HCN on a tetragonal MoSi2(110) surface terminated by both Mo and Si atoms
functional: detailed balance with unit sticking on optB88-vdW//rev-vdW-DF2
remark: the same calculation in rev-vdW-DF2 missed its lab check on binding energies
log10 of the desorption rate constant in s⁻¹ at 200 °C: -4.8
log10 of the desorption rate constant in s⁻¹ at 300 °C: -1.0
log10 of the desorption rate constant in s⁻¹ at 400 °C: 1.8

adsorbed BHCl2 on Mo(111)
functional: detailed balance with unit sticking on RPBE//rev-vdW-DF2
remark: the same calculation in rev-vdW-DF2 missed its lab check on binding energies
log10 of the desorption rate constant in s⁻¹ at 200 °C: -0.2
log10 of the desorption rate constant in s⁻¹ at 300 °C: 2.7
log10 of the desorption rate constant in s⁻¹ at 400 °C: 4.7

[Al(N(CH3)2)2Cl] adsorbed on the NiAl(110) slab with both Al and Ni in its terminating layer
functional: detailed balance with unit sticking on rev-vdW-DF2
remark: this method missed its lab check on binding energies
log10 of the desorption rate constant in s⁻¹ at 200 °C: -7.7
log10 of the desorption rate constant in s⁻¹ at 300 °C: -3.0
log10 of the desorption rate constant in s⁻¹ at 400 °C: 0.4

adsorbed CH3CCH on Ru(10-15)
functional: detailed balance with unit sticking on r2SCAN+rVV10//rev-vdW-DF2
remark: the same calculation in rev-vdW-DF2 missed its lab check on binding energies
log10 of the desorption rate constant in s⁻¹ at 200 °C: -20.7
log10 of the desorption rate constant in s⁻¹ at 300 °C: -14.2
log10 of the desorption rate constant in s⁻¹ at 400 °C: -9.6

adsorbed RhI3 on Rh(111)
functional: detailed balance with unit sticking on RPBE//rev-vdW-DF2
remark: the same calculation in rev-vdW-DF2 missed its lab check on binding energies
log10 of the desorption rate constant in s⁻¹ at 200 °C: -27.3
log10 of the desorption rate constant in s⁻¹ at 300 °C: -19.4
log10 of the desorption rate constant in s⁻¹ at 400 °C: -13.9

adsorbed AlH2I on Al/Rh-terminated RhAl(110)
functional: detailed balance with unit sticking on r2SCAN+rVV10//rev-vdW-DF2
remark: the same calculation in rev-vdW-DF2 missed its lab check on binding energies; a bond is so stretched that an adsorbate may be little more than its pieces; some starts fell apart, so it may be short-lived
log10 of the desorption rate constant in s⁻¹ at 200 °C: -22.4
log10 of the desorption rate constant in s⁻¹ at 300 °C: -15.7
log10 of the desorption rate constant in s⁻¹ at 400 °C: -11.0

adsorbed BH2Cl on Ir(111)
functional: detailed balance with unit sticking on r2SCAN+rVV10//rev-vdW-DF2
remark: the same calculation in rev-vdW-DF2 missed its lab check on binding energies
log10 of the desorption rate constant in s⁻¹ at 200 °C: -8.7
log10 of the desorption rate constant in s⁻¹ at 300 °C: -4.3
log10 of the desorption rate constant in s⁻¹ at 400 °C: -1.2